## Ba2AuN(11-20) surface (R-3m), slab thickness = 6.0 Å
r2SCAN results
E_vac − E_VBM: 2.76 eV

## RbAgC2(110) surface (P4/mmm), slab thickness = 12.6 Å
r2SCAN+rVV10 results
E_vac − E_VBM: 5.05 eV

## HfPtSe2Te2 (Cm), two-dimensional crystal, thickness of 2 layers
HSE06+D3(BJ) results
remark: doubtful
E_vac − E_VBM: 5.23 eV

## Rb2NiCl5 (I4mm), (100) surface, 7.0 Å film
HISS results
E_vac − E_VBM: 8.09 eV

## FrLiMgTe2(100) surface (I-4m2), slab thickness = 6.9 Å
BEEF-vdW results
remark: doubtful: the cells may differ in a second way, such as a distortion that only some of them made, so their differences needn't come from the stated change
E_vac − E_VBM: 4.50 eV

## Pb4SnSe5(100) surface (Immm), slab thickness = 8.6 Å
HSE06 results
E_vac − E_VBM: 4.82 eV

## In2Ga3PSb4(11-20) surface (R3m), slab thickness = 4.3 Å
PBEsol results
E_vac − E_VBM: 5.00 eV

## Ba2CoB2O6 (C2/m), (010) surface, 7.9 Å film
r2SCAN+rVV10 results
remark: not the ground state
E_vac − E_VBM: 4.24 eV

## MgHgZn2S4 (R3m), (11-20) surface, 3.9 Å film
LDA results
E_vac − E_VBM: 6.42 eV

## MgO (P63mc), (11-20) surface, 8.1 Å film
HSE06 results
E_vac − E_VBM: 6.50 eV
experimental value: MgO (Fm-3m): ionisation energy 6.7 eV (MIES)

## NdN(110) surface (Fm-3m), slab thickness = 3.5 Å
r2SCAN results
E_vac − E_VBM: 2.15 eV

## Rb3Bi, (110) film, about 10 Å thick
r2SCAN results
E_vac − E_VBM: 2.64 eV

## KAu3Sn3(100) surface (Pmmn), slab thickness = 4.7 Å
PBEsol results
remark: doubtful: the k-points may have missed a band edge, or a crossing of bands
E_vac − E_VBM: 3.58 eV

## KMnF4 (P21/c), (010) surface, 11.5 Å film
r2SCAN results
E_vac − E_VBM: 5.68 eV

## BaO, (10-10) thin film, thickness t ≈ 8 Å
SCAN+rVV10 results
E_vac − E_VBM: 2.93 eV

## BaTiO3(001) surface (C2/m), slab thickness = 6.0 Å
r2SCAN results
E_vac − E_VBM: 5.90 eV

## Hf3PtS8, neutral Hf vacancy (site 1 of 2) in a sheet, 36-atom cell
HISS results
E_vac − E_VBM: 6.85 eV

## RaAg2SiSe4(010) surface (I222), slab thickness = 10.9 Å
HSE06 results
E_vac − E_VBM: 5.45 eV

## CsNaCd2Sb2(11-20) surface (P-3m1), slab thickness = 4.8 Å
r2SCAN+D3(BJ)-ATM results
E_vac − E_VBM: 3.70 eV

## TeO3 (C2/m), sheet, 2 layers
r2SCAN+rVV10 results
E_vac − E_VBM: 9.61 eV

## K2SrZn2S4(010) surface (C2/m), slab thickness = 6.0 Å
r2SCAN results
E_vac − E_VBM: 2.96 eV

## CuBiSF2 (Cmcm), (110) surface, 11.0 Å film
HISS+SOC results
E_vac − E_VBM: 6.97 eV

## Sr2HgAsSb (Cmc21), (100) surface, 6.9 Å film
sX-LDA results
E_vac − E_VBM: 4.32 eV

## Cd4ZnS4Te(11-20) surface (R3m), slab thickness = 8.3 Å
HISS+SOC results
E_vac − E_VBM: 6.22 eV